First-principles data

amorphous InGaZnO4 (cooled at 270 K/ps), O atom (of a hydroxyl; neighbours Ga at 2.06 Å (which has 5 O), Zn at 2.14 Å (5 O), In at 2.17 Å (6 O); H at 0.964 Å; 0.96 Å from the defect) at interstitial H (charge +1; as a hydroxyl; nearest metals Ga at 2.3 Å, In at 2.5 Å, Ga at 2.5 Å, Zn at 2.6 Å and Ga at 2.7 Å)
functional: r2SCAN meta-GGA
remark: such values missed their lab check; a learned potential made the glass
quadrupole coupling C_Q of ¹⁷O: -6.15 MHz
field-gradient asymmetry η: 0.42